Calculations on monoclinic Ta₂HfMgO₈ (P2) with DFT (PBEsol) yield a volume per atom of 11.5 A^3/atom.

Calculations on orthorhombic Mg₅Pt₅Sr₂ (Amm2) with DFT (PBEsol) yield an E_f of -0.63 eV per atom.

With PBE+U, we obtain for Ca2V3Ag2O10 (I4/mmm) a max. atomic spin moment m_s of 0.460 μ_B.

Calculations on trigonal ordered Ga₀.₇₅Al₀.₂₅P₀.₈₇₅As₀.₁₂₅ (P3m1) (+1.5% biaxial strain in the (0001) plane) with WC yield a m_h* (harmonic average over directions) of 0.295 m_0.